## Mo3Co3Ni2 (space group Pmm2, No. 25)
GGA-PBEsol results
magnetization M: 0.5 Bohr magnetons per atom

## Ti5Tl3 (space group Cmmm)
GGA-PBEsol results
magnetization M: 0.1 Bohr magnetons per atom